Q: What does HSE06 on r²SCAN geometries give for an In atom (neighbours O at 2.07, 2.12 and 2.17 Å; H at 1.73 Å; nearest metal Zn at 3.23 Å; 1.73 Å from the defect) at an O vacancy holding one H (charge -1; as H on metal; the missing O was bonded to 3 In and 1 Zn; nearest metals Zn at 1.8 Å, In at 1.9 Å, Zn at 2.0 Å, In at 2.8 Å and In at 3.7 Å) in amorphous In-Zn oxide (In:Zn = 1:3) (remark: such values missed their lab check, which had only other elements; a learned potential made the glass; it may ionize in a larger cell; metals trap two of the electrons, and in HSE06 such forms are almost never as stable as charge +1; includes a lasting rearrangement of the glass)?
A: The QCC C_Q for In-115 is 487 MHz and the ηQ is 0.82.

Task: estimate the HSE06 on r²SCAN geometries result for an In atom (bonded to 6 O; 3.95 Å from the defect) at interstitial H (charge -1; as a hydroxyl; nearest metals Ga at 2.3 Å, In at 2.6 Å, In at 2.8 Å, In at 2.8 Å and Ga at 3.0 Å) in amorphous oxide with a metal composition of In:Ga:Zn = 3:1:2 (remark: such values missed their lab check, which had only other elements; a learned potential made the glass; it may ionize in a larger cell; metals trap two of the electrons, and in HSE06 such forms are almost never as stable as charge +1).
Answer: QCC C_Q for In-115 -96 MHz